When Mn2FeGaO6 (space group P1) is calculated with r2SCAN+U, the specific heat capacity at constant volume c_V (T = 298 K) is 0.575 J/g·K.

We ran r2SCAN+rVV10 on orthorhombic F5TeTl (space group Pnma, #62) and found that its specific heat capacity at constant volume c_V (T = 298 K) is 0.357 J/g·K.

When trigonal F6Mg2Sr (space group P-31m, #162) is calculated with r2SCAN, the specific heat capacity at constant volume c_V (T = 298 K) is 0.750 J/g·K.

We ran r2SCAN on monoclinic CuMgO8Se2 (space group P2_1/c, #14) and found that its specific heat capacity at constant volume c_V (T = 298 K) is 0.575 J/g·K.

We ran r2SCAN+rVV10 on orthorhombic PRbSSe2 (space group Immm, #71) and found that its specific heat capacity at constant volume c_V (T = 298 K) is 0.368 J/g·K.

When LiErS2 (space group R-3m) is calculated with r2SCAN, the specific heat capacity at constant volume c_V (T = 298 K) is 0.386 J/g·K.

We ran r2SCAN+rVV10 on monoclinic InSSb (space group C2/m, #12) and found that its specific heat capacity at constant volume c_V (T = 298 K) is 0.263 J/g·K.

We ran r2SCAN+rVV10 on rhombohedral CsGeBr3 (space group R3m) and found that its specific heat capacity at constant volume c_V (T = 298 K) is 0.275 J/g·K.

We ran r2SCAN on tetragonal BaN2Zr (space group P4/nmm, #129) and found that its specific heat capacity at constant volume c_V (T = 298 K) is 0.320 J/g·K.

We ran r2SCAN on ZnAl10O16 (space group R3m) and found that its specific heat capacity at constant volume c_V (T = 298 K) is 0.731 J/g·K.

We ran r2SCAN+rVV10 on tetragonal As4In2MgSn (space group I-42m, #121) and found that its specific heat capacity at constant volume c_V (T = 298 K) is 0.279 J/g·K.

When monoclinic MgO6Si2V (space group C2/c, #15) is calculated with r2SCAN+U, the specific heat capacity at constant volume c_V (T = 298 K) is 0.716 J/g·K.

We ran r2SCAN on LiMnAs (space group P4/nmm) and found that its specific heat capacity at constant volume c_V (T = 298 K) is 0.497 J/g·K.

When GaAl3Sb4 (space group P-43m) is calculated with r2SCAN+rVV10, the specific heat capacity at constant volume c_V (T = 298 K) is 0.287 J/g·K.

When orthorhombic La5O12Y3 (space group I2_12_12_1, #24) is calculated with r2SCAN, the specific heat capacity at constant volume c_V (T = 298 K) is 0.367 J/g·K.

We ran r2SCAN+U on orthorhombic Mg2NiO3 (space group Immm, #71) and found that its specific heat capacity at constant volume c_V (T = 298 K) is 0.728 J/g·K.

We ran r2SCAN on orthorhombic AuO2Rb (space group Cmcm, #63) and found that its specific heat capacity at constant volume c_V (T = 298 K) is 0.262 J/g·K.

We ran r2SCAN on orthorhombic H2LiO3P (space group Pna2_1, #33) and found that its specific heat capacity at constant volume c_V (T = 298 K) is 1.03 J/g·K.

When Rb2Pt(IO3)6 (space group R-3) is calculated with r2SCAN, the specific heat capacity at constant volume c_V (T = 298 K) is 0.371 J/g·K.

We ran r2SCAN on trigonal O8PbRe2 (space group P31m, #157) and found that its specific heat capacity at constant volume c_V (T = 298 K) is 0.289 J/g·K.

When trigonal CCaO3 (space group P321, #150) is calculated with r2SCAN, the specific heat capacity at constant volume c_V (T = 298 K) is 0.793 J/g·K.

When FeSbSe (space group P21/c) is calculated with r2SCAN, the specific heat capacity at constant volume c_V (T = 298 K) is 0.268 J/g·K.

We ran r2SCAN+rVV10 on Sr4TeSe3 (space group P2/c) and found that its specific heat capacity at constant volume c_V (T = 298 K) is 0.272 J/g·K.

When monoclinic Cu5Na8O10 (space group Cm, #8) is calculated with r2SCAN, the specific heat capacity at constant volume c_V (T = 298 K) is 0.716 J/g·K.